First-principles data

Calculations on ZrPdAl [No. 194] with DFT-r2SCAN yield an interband part of Im ε(ω) at a photon energy of 0.5 eV of 58, an interband part of Im ε(ω) at a photon energy of 0.75 eV of 33, an interband part of Im ε(ω) at a photon energy of 1 eV of 31, an interband part of Im ε(ω) at a photon energy of 1.25 eV of 36, an interband part of Im ε(ω) at a photon energy of 1.5 eV of 27 and an interband part of Im ε(ω) at a photon energy of 2 eV of 19.
Calculations on Nb₁₂VAl₃ [No. 47] with DFT-r2SCAN yield a Vzz(V) of -0.54 ×10²¹ V/m², an EFG asymmetry (V) of 0.21, a size of the V NMR quadrupolar coupling CQ of 0.674 MHz and a V NQR frequency ν_NQR (highest line) of 0.144 MHz.
With r2SCAN+U, we obtain for MgMnP₂O₇ [No. 2] a size of the Mn NMR quadrupolar coupling CQ of 66.1 MHz and a Mn NQR frequency ν_NQR (highest line) of 18.5 MHz.
With DFT-r2SCAN, we obtain for RhZn₂Ge₂ [No. 12] a ħω_p (intraband, unscreened) of 4.77 eV, an unscreened plasma energy (minimum over polarisation directions) of 3.32 eV, an energy of the lowest-lying plasmon of 16.92 eV, a LSPR quality factor −ε′/ε″ (λ = 633 nm) of 0.09, an αs (opaque sample) of 36 % and a luminous transmittance T_lum for a 10 nm thin film of 18 %.
With DFT-r2SCAN, we obtain for Zr₂In [No. 194] a cell volume per atom of 22.4 Å3/atom.
With DFT-r2SCAN, we obtain for GaRhF₆ [No. 148] a Vzz(F) of 17.6 ×10²¹ V/m² and an EFG asymmetry (F) of 0.36.
Calculations on Sc₂IrPd₃Ge₄ [No. 115] with DFT-r2SCAN yield a formation enthalpy of -0.64 eV per atom.
Calculations on RuPdAl2 [Fm-3m] with DFT-r2SCAN yield a plasma frequency ωp of 4.99 eV, a vF,rms of 5.96 ×10⁵ m/s and a ρ·λ of 14.6 ×10⁻¹⁶ Ω m².
With DFT-r2SCAN, we obtain for In₇Ga₃Sn₂ [No. 10] a Ga 4p electron count per atom (filled states) of 2.1, a centroid of the occupied Ga 4p PDOS (EF = 0) of -3.57 eV, a Sn 5s electron count per atom (filled states) of 1.4, a centroid of the occupied Sn 5s PDOS (EF = 0) of -6.82 eV, a Sn 5p electron count per atom (filled states) of 2.4 and a centroid of the occupied Sn 5p PDOS (EF = 0) of -3.14 eV.
With DFT-HSE06, we obtain for Rb₄PdO₄ [No. 12] a calculated band gap of 1.27 eV.
With r2SCAN+rVV10, we obtain for InGeTe₃ [No. 162] a mean atoms-in-molecules (AIM) charge on In of 0.89 e, a mean atoms-in-molecules (AIM) charge on Ge of 0.32 e and a mean atoms-in-molecules (AIM) charge on Te of -0.41 e.
Calculations on Ni₃AuN [No. 47] with DFT-r2SCAN yield an interband part of Im ε(ω) at a photon energy of 0.5 eV of 40, an interband part of Im ε(ω) at a photon energy of 0.75 eV of 54, an interband part of Im ε(ω) at a photon energy of 1 eV of 46, an interband part of Im ε(ω) at a photon energy of 1.25 eV of 34, an interband part of Im ε(ω) at a photon energy of 1.5 eV of 27 and an interband part of Im ε(ω) at a photon energy of 2 eV of 18.
With DFT-r2SCAN, we obtain for Sc₅NiRh₄ [No. 123] a real permittivity ε′ at 633 nm of -5.5 and an imaginary relative permittivity (2nk) at 633 nm of 9.9.
With DFT-r2SCAN, we obtain for La₂PtGa₈ [No. 123] a ρλ along the worst axis of 37.2 ×10⁻¹⁶ Ω m².
With DFT-r2SCAN, we obtain for CsRbHfO₃ [No. 15] an electron band mass of 0.44 m_e.
Calculations on Sr₂ZnBiSb [No. 36] with r2SCAN+rVV10 yield a ΔE_hull of 21 meV atom⁻¹, a cohesive energy of the solid of 3.10 eV per atom, a density ρ of 5.87 g/cc and a formation enthalpy with spin-orbit coupling of -0.908 eV per atom.
With r2SCAN+U, we obtain for Ca₂FeAsO₆ [No. 99] a Neel temperature of 191 K, a mean-field ordering temperature of 268 K, a Curie–Weiss temperature of -274 K, a magnon band width of 28 meV, a max. magnon speed of 13 km s⁻¹ and a velocity of the slowest spin waves of 9.3 km s⁻¹.
With DFT-r2SCAN, we obtain for NaBa₂AmO₆ [No. 225] an O NQR frequency ν_NQR (highest line) of 0.935 MHz.
Calculations on C₁₄H₁₉BO₄ [No. 4] with DFT-HSE06 yield a calculated smallest direct gap of 4.96 eV and a calculated band gap with SOC of 4.96 eV.
With r2SCAN+rVV10, we obtain for C₁₄H₁₁NO [No. 4] an electron band mass of 3.80 m_e.
With r2SCAN+rVV10, we obtain for BiInSe [Pnma] a hole effective mass along the a axis of 0.54 m_e, a hole effective mass along the c axis of 0.63 m_e and a mh* (∥ b) of 0.65 m_e.
With DFT-r2SCAN, we obtain for MnSi [P21/c] an orbital-resolved DOS at EF for Mn 3d (eV⁻¹ per Mn atom) of 0.73 and an orbital-resolved DOS at EF for Si 3p (eV⁻¹ per Si atom) of 0.10.
Calculations on Ag2AuBi [P4/mmm] with DFT-r2SCAN yield a ρλ along the worst axis of 12.1 ×10⁻¹⁶ Ω m².
Calculations on Tl₂SeO₄ [No. 19] with DFT-r2SCAN yield a K/μ of 2.66, a compressional wave velocity of 2.35 km s⁻¹, a shear-wave speed cs of 1.17 km s⁻¹, a Debye sound velocity vD of 1.32 km s⁻¹, a θD of 147 K and a κL,min of 0.37 W m⁻¹ K⁻¹.